With r2SCAN+rVV10, we obtain for triclinic In2SnS5 (space group P1) an E_f of -0.5 eV per atom.
With DFT-r2SCAN, we obtain for monoclinic Ba2MgGa2 (space group C2/m) a Ba 5d PDOS at EF (states/eV/Ba atom) of 0.75, a Ga 4s PDOS at EF (states/eV/Ga atom) of 0.024 and a Ga 4p PDOS at EF (states/eV/Ga atom) of 0.74.
Calculations on monoclinic Li2SrUTe4 (space group P2/m) with r2SCAN+rVV10 yield an atomic volume of 31 Å^3/atom.
With DFT-r2SCAN, we obtain for tetragonal LaScIn2 (space group P4/mmm) a Re εr at 633 nm wavelength of -1.8 and a dielectric loss factor ε″ at 633 nm wavelength of 26.
With r2SCAN+U+rVV10 shifted to the HSE06 gap, we obtain for orthorhombic Cs2MoBr5Cl (space group Fmm2) a calculated optical absorption onset relative to Eg of 0.35 eV, a photon energy hν at the 10 per micron onset of direct absorption of 2.37 eV, a direct absorption coefficient at 589 nm of 4.6 per μm and a photovoltaic efficiency limit of a 0.5 μm film from direct optical transitions of 24.1 %.
Calculations on BaAlBO4 (space group Cm) with DFT-r2SCAN (remark: elastically unstable) yield a density of 4.19 g/cm3.
With DFT-r2SCAN, we obtain for monoclinic PaGeO4Br (space group C2/m) an average Bader volume per Pa atom of 15.8 Å³, an average Bader volume per Ge atom of 7.9 Å³, an average Bader volume per O atom of 14.9 Å³ and an average Bader volume per Br atom of 32.3 Å³.
With r2SCAN+U, we obtain for MnF3 (space group P321) a net magnetic moment μ of 1.0 μB/atom.
Calculations on orthorhombic EuAtBr (space group Pnma) with r2SCAN+rVV10 yield a ΔE_hull of 0.0 meV/atom, a density of 7.33 g/cm3 and an energy of formation including the spin-orbit interaction of -1.899 eV per atom.
With DFT-r2SCAN, we obtain for orthorhombic Y3Os4Si12 (space group Cmce) a Drude plasma frequency of 1.74 eV, a square root of the mean-square Fermi velocity of 3.21 ×10⁵ m/s, a product of resistivity and mean free path of 55.5 ×10⁻¹⁶ Ω m², a lowest Drude plasma frequency of 1.67 eV, a largest intraband plasma frequency of 1.86 eV and a ρ0λ along the best axis of 50.0 ×10⁻¹⁶ Ω m².
With DFT-r2SCAN, we obtain for tetragonal TiMnPd14 (space group P4/mmm) a Ti 3d electron count per atom (filled states) of 2.6, a DOS-weighted average of E − EF over occupied Ti 3d states of -2.68 eV, a Mn 3d electron count per atom (filled states) of 5.4, a DOS-weighted average of E − EF over occupied Mn 3d states of -2.94 eV, a Pd 4d electron count per atom (filled states) of 9.3 and a DOS-weighted average of E − EF over occupied Pd 4d states of -2.66 eV.
Calculations on tetragonal Ni5Cu (space group P4/mmm) with DFT-r2SCAN yield an interband contribution to ε2 at 3 eV of 10 and an interband contribution to ε2 at 5 eV of 3.6.
With DFT-r2SCAN, we obtain for orthorhombic MgInGa2 (space group Cmcm) an interband contribution to ε2 at 3 eV of 12 and an interband contribution to ε2 at 5 eV of 2.3.
Calculations on the Mössbauer signal from 99Ru nuclei in tetragonal Zr5MoRu4 (space group P4/mmm) with DFT-r2SCAN yield a ⟨δ⟩ relative to Ru metal of -0.05 mm/s.
Calculations on rhombohedral MnSiTe3 (space group R-3) with r2SCAN+rVV10 yield a density of states at the Fermi level of 0.37 per eV per atom.
Calculations on tetragonal BaSrCa2Ni (space group P4/mmm) with DFT-r2SCAN yield a reflectance dip wavelength of 570 nm and a reflectivity at the bottom of the spectral dip of 47 %.
Calculations on tetragonal Ca2Pd4P3 (space group I-4m2) with DFT-r2SCAN yield an absorption cross section per particle volume (C_abs/V) for a small sphere immersed in water, 400 to 700 nm of 21 μm²/μm³ and an absorption cross section per particle volume (C_abs/V) for a small sphere immersed in water, 700 to 1350 nm of 7.4 μm²/μm³.
With r2SCAN+U, we obtain for orthorhombic Na2YVF8 (space group Cmmm) an n-type DOS effective mass of 27 mₑ, a CB effective density of states at 300 K of 3.5e+21 cm^-3, a gap to the next-higher conduction band in the same spin channel of 1.94 eV, an E_CBM(opposite spin) − E_CBM of 1.27 eV, a density of states effective mass of holes of 14 mₑ and an effective density of states in the valence band at 300 K of 1.3e+21 cm^-3.
Calculations on tetragonal BaAuZnSn2 (space group I-4m2) with DFT-r2SCAN yield a distance between the nearest gold and tin atoms of 2.77 Å, a distance between the nearest zinc and tin atoms of 2.77 Å and a distance between the nearest barium and tin atoms of 3.70 Å.
Calculations on hexagonal CaAg3Ga2 (space group P6/mmm) with DFT-r2SCAN yield a density of states at the Fermi level of 0.38 per eV per atom.
With DFT-r2SCAN, we obtain for Fe21Al2B6 (space group Fm-3m) an average Bader volume per Fe atom of 11.2 Å³, an average Bader volume per Al atom of 8.2 Å³ and an average Bader volume per B atom of 8.7 Å³.
With DFT-r2SCAN, we obtain for monoclinic PtAg4Au (space group C2/m) a resistivity × MFP, worst axis of 14.3 ×10⁻¹⁶ Ω m².
Calculations on monoclinic YAm5N6 (space group C2/m) with DFT-r2SCAN yield a DOS at the Fermi level (SOC included) of 1.10 per eV per atom.
Calculations on tetragonal KIrPtGe2 (space group I-4m2) with DFT-r2SCAN yield an interband contribution to ε2 at 3 eV of 12 and an interband contribution to ε2 at 5 eV of 5.3.
With DFT-r2SCAN, we obtain for Na2Pr4O2Cl9 (space group P21/m) an elastic stiffness C11 of 61.0 GPa, an elastic stiffness C12 of 23.1 GPa, an elastic stiffness C13 of 17.8 GPa, an elastic stiffness C22 of 62.5 GPa, an elastic stiffness C23 of 24.3 GPa and an elastic stiffness C33 of 58.8 GPa.
Calculations on orthorhombic CoRhSi (space group Cmcm) with DFT-r2SCAN yield an atomic volume of 12 Å^3/atom.
Calculations on monoclinic CaCeAc2P4 (space group P2/m) with r2SCAN+rVV10 yield an E_f of -1.6 eV per atom.
With DFT-HSE06, we obtain for tetragonal K2C2 (potassium carbide) (space group I4_1/acd) a calculated smallest valence-to-conduction band separation at the same k-point of 4.54 eV and a calculated Eg^SOC of 4.52 eV.
With r2SCAN+rVV10, we obtain for monoclinic SrAgCrTe3 (space group P2_1/m) an electron mass parallel to the c-axis of 0.53 mₑ and a me* along b of 0.67 mₑ.
With r2SCAN+rVV10, we obtain for Rb2LiInBi2 (space group Ibam) a Rb 4p electron count per atom (filled states) of 6.0, a rubidium 4p band centre (filled states only, valence band top at zero) of -12.30 eV, an In 5s electron count per atom (filled states) of 1.2, an indium 5s band centre (filled states only, valence band top at zero) of -5.42 eV, an In 5p electron count per atom (filled states) of 1.9 and a Bi 6s electron count per atom (filled states) of 1.7.
Calculations on rhombohedral Ba2ThP2N6 (space group R-3m) with DFT-r2SCAN yield a me* of 0.66 mₑ.
Calculations on perovskite Ti3AlC with DFT-r2SCAN yield a Drude plasma frequency of 3.14 eV, a square root of the mean-square Fermi velocity of 3.26 ×10⁵ m/s and a product of resistivity and mean free path of 16.3 ×10⁻¹⁶ Ω m².